{"compound": "triclinic NaSb3O4I2", "space_group": "P1, #1", "method": "G0W0@r2SCAN (with r2SCAN's spin-orbit coupling added)", "computed least direct gap by G0W0 with spin-orbit coupling [eV]": 3.43, "computed excess of the least direct gap over the band gap by G0W0 with spin-orbit coupling [eV]": 0.26}
{"compound": "hexagonal TaNb2GaB4", "space_group": "P-6m2, #187", "method": "anisotropic Eliashberg theory in PBEsol", "superconducting temperature by anisotropic Eliashberg theory [K]": 0.5}
{"compound": "K2Cu5P3", "space_group": "R3m", "method": "r2SCAN+rVV10", "width of the clear window above the lowest plasmon [eV]": 0.00, "width of the hyperbolic range of photon energy [eV]": 1.28, "chroma C*": 20, "lightness L*": 60, "redness a*": 10, "yellowness b*": -17}
{"compound": "orthorhombic Na2AuP", "space_group": "Cmcm, #63", "method": "r2SCAN", "volume [Å³/atom]": 21.6}
{"compound": "hexagonal Ba2CaBr6", "space_group": "P-62m, #189", "method": "r2SCAN+rVV10", "lowest optical vibration at Γ [cm⁻¹]": 63, "highest vibration at Γ, with the longitudinal shift [cm⁻¹]": 200, "mean frequency of the polar vibrations [cm⁻¹]": 91}
{"compound": "tetragonal LaRu2P2", "space_group": "I4/mmm, #139", "method": "r2SCAN", "density [g/cm³]": 7.52, "energy above competing phases [meV/atom]": -87, "cohesive energy [eV/atom]": 5.81, "states at Fermi level [per eV per atom]": 0.55}
{"compound": "orthorhombic LiZrNbN3", "space_group": "Imm2, #44", "method": "PBEsol", "density [g/cm³]": 6.09, "states at Fermi level [per eV per atom]": 0.16}
{"compound": "orthorhombic YHO", "space_group": "Pnma, #62", "method": "r2SCAN+D4", "formation energy [eV/atom]": -2.54}
{"compound": "Ge2As2Te5", "space_group": "P-3m1", "method": "r2SCAN+rVV10", "formation energy [eV/atom]": -0.01}
{"compound": "monoclinic Ga4AlSbP4", "space_group": "Cm, #8", "method": "a calculation of effective masses (r2SCAN on HSE06's structure, without spin-orbit coupling)", "mean hole mass [mₑ]": 0.31, "density-of-states mass of the electrons [mₑ]": 0.65, "electron mass in the lightest direction [mₑ]": 0.19, "electron mass in the heaviest direction [mₑ]": 1.05, "electrons' distance to the next band at their edge [eV]": 0.30, "density-of-states mass of the holes [mₑ]": 1.57}
{"compound": "cubic TlMgF3", "space_group": "Pm-3m, #221", "method": "the static χ⁽²⁾, static, by perturbation theory", "largest static d for like polarisations [pm/V]": 0.00, "powder-averaged static d [pm/V]": 0.00}
{"compound": "orthorhombic PrTa3O9", "space_group": "Cmmm, #65", "method": "r2SCAN", "formation energy [eV/atom]": -3.28}